1. In₂O₃ in the amorphous phase, nearest metal to an H on metal at an O vacancy holding one H (charge +1): HSE06 on r2SCAN geometries (remark: such values missed their lab check, which had only other elements; a learned potential made the glass; some sites include a lasting rearrangement of the glass) mean abs(C_Q) of ¹¹⁵In over 12 sites where the atom is In 199 MHz, min abs(C_Q) for ¹¹⁵In over 12 sites where that atom is In 68 MHz, ¹¹⁵In quadrupole coupling e²qQ/h (C_Q), largest magnitude among 12 sites occupied by In 332 MHz, site-to-site variation in the absolute ¹¹⁵In quadrupole coupling constant C_Q (1σ, 12 indium sites) 79 MHz, size of the quadrupole coupling C_Q of ¹¹⁵In (mean over the 5 sites where it's bonded to 4 O and 1 H) 194 MHz, size of the quadrupole coupling C_Q of ¹¹⁵In (mean over the 7 sites where it's bonded to 5 O and 1 H) 202 MHz
2. low-density amorphous InGaZnO₄ (5.53 g/cm³), metal atom (of those within 4 Å) whose 1s level changes most at an O vacancy (charge +2): r²SCAN (remark: such values missed their lab check, which had only other elements; a learned potential made the glass; some sites include a lasting rearrangement of the glass) mean abs(C_Q) of ¹¹⁵In over 14 sites where the atom is In 301 MHz, min abs(C_Q) for ¹¹⁵In over 14 sites where that atom is In 159 MHz, ¹¹⁵In quadrupole coupling e²qQ/h (C_Q), largest magnitude among 14 sites occupied by In 453 MHz, site-to-site variation in the absolute ¹¹⁵In quadrupole coupling constant C_Q (1σ, 14 indium sites) 82 MHz, site-averaged magnitude of C_Q for ¹¹⁵In coordinated to 4 O (7 sites) 313 MHz, site-averaged magnitude of C_Q for ¹¹⁵In coordinated to 5 O (6 sites) 289 MHz
3. amorphous In-Ga-Zn-O (In:Ga:Zn = 5:1:3), metal with a share of the trapped electrons at an O vacancy (charge 0): HSE06 on r2SCAN geometries (remark: such values missed their lab check, which had only other elements; a learned potential made the glass; some sites may ionize in a larger cell; some sites aren't minima in HSE06) site-averaged magnitude of C_Q for ¹¹⁵In coordinated to 5 O (6 sites) 186 MHz
4. amorphous indium-zinc oxide (5:1 In:Zn), metal atom (of those within 4 Å) whose 1s level changes most at interstitial H (charge +1): r²SCAN (remark: such values missed their lab check, which had only other elements; a learned potential made the glass) mean abs(C_Q) of ¹¹⁵In over 5 sites where the atom is In 237 MHz, min abs(C_Q) for ¹¹⁵In over 5 sites where that atom is In 132 MHz, ¹¹⁵In quadrupole coupling e²qQ/h (C_Q), largest magnitude among 5 sites occupied by In 313 MHz, site-to-site variation in the absolute ¹¹⁵In quadrupole coupling constant C_Q (1σ, 5 indium sites) 74 MHz
5. amorphous In-Ga-Zn-O (In:Ga:Zn = 3:1:2), metal with a share of the trapped electrons at an O vacancy (charge 0): r²SCAN (remark: such values missed their lab check, which had only other elements; a learned potential made the glass; some sites may ionize in a larger cell; some sites include a lasting rearrangement of the glass) site-averaged magnitude of C_Q for ¹¹⁵In coordinated to 5 O (7 sites) 150 MHz
6. amorphous indium-gallium oxide (2:1 In:Ga), metal with a share of the trapped electrons at interstitial H (charge -1; with two electrons trapped on metals): HSE06 on r2SCAN geometries (remark: such values missed their lab check, which had only other elements; a learned potential made the glass; some sites may ionize in a larger cell; some sites aren't minima in HSE06; some sites include a lasting rearrangement of the glass; most sites are probably less stable than at charge +1) mean abs(C_Q) of ¹¹⁵In over 11 sites where the atom is In 292 MHz, min abs(C_Q) for ¹¹⁵In over 11 sites where that atom is In 109 MHz, ¹¹⁵In quadrupole coupling e²qQ/h (C_Q), largest magnitude among 11 sites occupied by In 485 MHz, site-to-site variation in the absolute ¹¹⁵In quadrupole coupling constant C_Q (1σ, 11 indium sites) 124 MHz
7. amorphous In-Ga-Zn-O (In:Ga:Zn = 2:1:3), metal with a share of the trapped electrons at an O vacancy (charge 0): HSE06 on r2SCAN geometries (remark: such values missed their lab check, which had only other elements; a learned potential made the glass; some sites may ionize in a larger cell; some sites include a lasting rearrangement of the glass) mean abs(C_Q) of ¹¹⁵In over 8 sites where the atom is In 284 MHz, min abs(C_Q) for ¹¹⁵In over 8 sites where that atom is In 192 MHz, ¹¹⁵In quadrupole coupling e²qQ/h (C_Q), largest magnitude among 8 sites occupied by In 472 MHz, site-to-site variation in the absolute ¹¹⁵In quadrupole coupling constant C_Q (1σ, 8 indium sites) 96 MHz, site-averaged magnitude of C_Q for ¹¹⁵In coordinated to 3 O (3 sites) 320 MHz, site-averaged magnitude of C_Q for ¹¹⁵In coordinated to 5 O (3 sites) 246 MHz
8. amorphous In-Ga-Zn-O (In:Ga:Zn = 4:2:3), nearest metal to an H on metal at an O vacancy holding one H (charge +1): HSE06 on r2SCAN geometries (remark: such values missed their lab check, which had only other elements; a learned potential made the glass) mean abs(C_Q) of ¹¹⁵In over 7 sites where the atom is In 202 MHz, min abs(C_Q) for ¹¹⁵In over 7 sites where that atom is In 159 MHz, ¹¹⁵In quadrupole coupling e²qQ/h (C_Q), largest magnitude among 7 sites occupied by In 257 MHz, site-to-site variation in the absolute ¹¹⁵In quadrupole coupling constant C_Q (1σ, 7 indium sites) 42 MHz, size of the quadrupole coupling C_Q of ¹¹⁵In (mean over the 4 sites where it's bonded to 4 O and 1 H) 204 MHz, size of the quadrupole coupling C_Q of ¹¹⁵In (mean over the 3 sites where it's bonded to 5 O and 1 H) 200 MHz
9. amorphous indium-zinc oxide (1:2 In:Zn), metal with a share of the trapped electrons at interstitial H (charge -1; with two electrons trapped on metals): HSE06 on r2SCAN geometries (remark: such values missed their lab check, which had only other elements; a learned potential made the glass; most sites may ionize in a larger cell; some sites include a lasting rearrangement of the glass; most sites are probably less stable than at charge +1) mean abs(C_Q) of ¹¹⁵In over 9 sites where the atom is In 314 MHz, min abs(C_Q) for ¹¹⁵In over 9 sites where that atom is In 223 MHz, ¹¹⁵In quadrupole coupling e²qQ/h (C_Q), largest magnitude among 9 sites occupied by In 527 MHz, site-to-site variation in the absolute ¹¹⁵In quadrupole coupling constant C_Q (1σ, 9 indium sites) 103 MHz
10. amorphous In-Ga-Zn-O (In:Ga:Zn = 2:1:2), nearest metal to an H on metal at an O vacancy holding one H (charge -1; with two electrons trapped on metals): r²SCAN (remark: such values missed their lab check, which had only other elements; a learned potential made the glass; most sites may ionize in a larger cell; some sites aren't minima in HSE06; some sites include a lasting rearrangement of the glass; most sites are probably less stable than at charge +1) mean abs(C_Q) of ¹¹⁵In over 5 sites where the atom is In 296 MHz, min abs(C_Q) for ¹¹⁵In over 5 sites where that atom is In 177 MHz, ¹¹⁵In quadrupole coupling e²qQ/h (C_Q), largest magnitude among 5 sites occupied by In 501 MHz, site-to-site variation in the absolute ¹¹⁵In quadrupole coupling constant C_Q (1σ, 5 indium sites) 136 MHz
11. amorphous In-Ga-Zn-O (In:Ga:Zn = 1:2:1), metal with a share of the trapped electrons at an O vacancy (charge 0): r²SCAN (remark: such values missed their lab check, which had only other elements; a learned potential made the glass; some sites include a lasting rearrangement of the glass) mean abs(C_Q) of ¹¹⁵In over 11 sites where the atom is In 288 MHz, min abs(C_Q) for ¹¹⁵In over 11 sites where that atom is In 147 MHz, ¹¹⁵In quadrupole coupling e²qQ/h (C_Q), largest magnitude among 11 sites occupied by In 380 MHz, site-to-site variation in the absolute ¹¹⁵In quadrupole coupling constant C_Q (1σ, 11 indium sites) 77 MHz, site-averaged magnitude of C_Q for ¹¹⁵In coordinated to 4 O (7 sites) 310 MHz, site-averaged magnitude of C_Q for ¹¹⁵In coordinated to 5 O (3 sites) 209 MHz
12. amorphous In-Ga-Zn-O (In:Ga:Zn = 4:1:1), metal with a share of the trapped electrons at an O vacancy holding one H (charge -1; with two electrons trapped on metals): HSE06 on r2SCAN geometries (remark: such values missed their lab check, which had only other elements; a learned potential made the glass; most sites may ionize in a larger cell; some sites aren't minima in HSE06; some sites include a lasting rearrangement of the glass; most sites are probably less stable than at charge +1) mean abs(C_Q) of ¹¹⁵In over 13 sites where the atom is In 230 MHz, min abs(C_Q) for ¹¹⁵In over 13 sites where that atom is In 117 MHz, ¹¹⁵In quadrupole coupling e²qQ/h (C_Q), largest magnitude among 13 sites occupied by In 361 MHz, site-to-site variation in the absolute ¹¹⁵In quadrupole coupling constant C_Q (1σ, 13 indium sites) 77 MHz, site-averaged magnitude of C_Q for ¹¹⁵In coordinated to 3 O (3 sites) 208 MHz, site-averaged magnitude of C_Q for ¹¹⁵In coordinated to 4 O (6 sites) 272 MHz